{"compound": "Ga2PSb", "space_group": "R-3m", "method": "LDA", "formation enthalpy [eV per atom]": -0.03}
{"compound": "YScAl₂N₄", "space_group": "P4mm", "method": "r2SCAN", "formation enthalpy [eV per atom]": -1.57}
{"compound": "Co₂IrAl₃", "space_group": "P3̄m1", "method": "LDA", "formation enthalpy [eV per atom]": -0.74}
{"compound": "CdZnSe2", "space_group": "P3m1", "method": "LDA", "formation enthalpy [eV per atom]": -0.58}
{"compound": "Ti₃AlB", "space_group": "Pm3̄m", "method": "r2SCAN", "formation enthalpy [eV per atom]": -0.45}
{"compound": "SrCa₃S₄", "space_group": "Pm3̄m", "method": "PBEsol", "formation enthalpy [eV per atom]": -2.20}
{"compound": "SbAl₂P₂As", "space_group": "P3m1", "method": "PET-MAD-S 1.6 (machine-learned potential)", "formation enthalpy [eV per atom]": -0.28}
{"compound": "Ti2RuAl", "space_group": "P4/mmm", "method": "SevenNet-l3i5 (machine-learned potential)", "formation enthalpy [eV per atom]": -0.58}